[PET-OMat-S (machine-learned potential)] orthorhombic FeCo2Pt5 (Amm2, No. 38): volume = 14.2 Å³/atom
[DD-r2SCANH] orthorhombic KAlTe2 (Immm, No. 71): calculated band gap = 2.64 eV
[vdW-DF] scheelite zirconium germanate: mean electron effective mass = 1.01 m_e
[SevenNet-l3i5 (machine-learned potential)] cubic SnSe2 (tin diselenide) (Pa-3, No. 205) (remark: doubtful: it includes the strain energy of another functional's geometry): energy relative to the I4/mcm structure = 5.98 meV/atom
[PBEsol] tetragonal RuGe2 (P4/mmm, No. 123): elastic constant C13 = 77.53 GPa, elastic constant C33 = 326.9 GPa, elastic constant C44 = 52.84 GPa, Poisson's ratio (Hill average) = 0.290, longitudinal speed of sound in a polycrystal = 5.340 km/s, transverse speed of sound in a polycrystal = 2.905 km/s
[r2SCAN] Sr2MgSe3 (P-3m1), on the lattice of Sr2MgS3: hole mass (harmonic mean over directions) = 0.401 m_e, shear modulus (Hill average) = 39.29 GPa, Young's modulus (Hill average) = 101.8 GPa, elastic constant C11 = 126.0 GPa, elastic constant C12 = 54.48 GPa
[AM05] orthorhombic Rb2FeO4 (rubidium ferrate) (Cmcm, No. 63), AFM stacking of FM (001) layers: largest spin moment on one atom = 1.287 μB, energy relative to the ferromagnetic start = -3.34 meV per Fe atom
[LAK] rhombohedral BaRa2Ga3Si3H3 (R3, No. 146): mean electron effective mass = 0.40 m_e